Simulation summary

BaYCuTe3 [Cmcm], Cu on Y's site, in the growth that favours it most by r2SCAN+rVV10 with HSE06 band edges (remark: further charges may be stable) -> E_f(q = -1, EF = E_VBM) 1.85 eV, E_f(q = -2, EF = E_VBM) 2.00 eV
Cr2Bi6O15(100) surface [Ccc2], top layer a half layer of O, then O, from the bulk band edges by DFT (r2SCAN) -> E_vac − E_CBM 4.41 eV